DFT results

We ran r2SCAN meta-GGA on Na$_{3}$S$_{3}$Si (P2$_{1}$/c) and found that its volume per atom is 22 A^3/atom.